## Hf1 Na2 S3 (space group C2/m, #12)
hybrid DFT (HSE06) results
theoretical smallest direct band-gap energy Eg,dir: 3.17 eV

## dolomite-type CaSn(BO3)2
hybrid DFT (HSE06) results
theoretical smallest direct band-gap energy Eg,dir: 6.31 eV

## alpha-quartz-type GaAsO4 (space group P3121)
hybrid DFT (HSE06) results
theoretical smallest direct band-gap energy Eg,dir: 5.49 eV

## hexagonal delafossite YCuO2
hybrid DFT (HSE06) results
theoretical smallest direct band-gap energy Eg,dir: 4.06 eV

## Br5 In1 Se1 Ti1 (space group P2/m, #10)
hybrid DFT (HSE06) results
theoretical smallest direct band-gap energy Eg,dir: 2.33 eV

## ordered CsI0.5Cl0.5 (space group Fm-3m, #225)
hybrid DFT (HSE06) results
theoretical smallest direct band-gap energy Eg,dir: 5.72 eV

## Zn3S2F2 (space group P42/nmc)
hybrid DFT (HSE06) results
theoretical smallest direct band-gap energy Eg,dir: 3.45 eV

## Cl2 Nb1 Se2 (space group P-1, #2)
hybrid DFT (HSE06) results
theoretical smallest direct band-gap energy Eg,dir: 1.93 eV

## Bi1 I1 O4 Pb3 (space group Cmcm, #63)
HSE06+D3 results
theoretical smallest direct band-gap energy Eg,dir: 2.51 eV
theoretical density: 9.26 g/cm3
energy relative to the most stable decomposition products: 2 meV/atom

## LuBi(PO4)2 (space group I-4m2)
hybrid DFT (HSE06) results
theoretical smallest direct band-gap energy Eg,dir: 6.25 eV

## N1 P1 Th1 Zn1 (space group R-3m, #166)
hybrid DFT (HSE06) results
theoretical smallest direct band-gap energy Eg,dir: 1.91 eV

## Ca2 Cl1 Cu1 O2 (space group R-3m, #166)
hybrid DFT (HSE06) results
theoretical smallest direct band-gap energy Eg,dir: 4.28 eV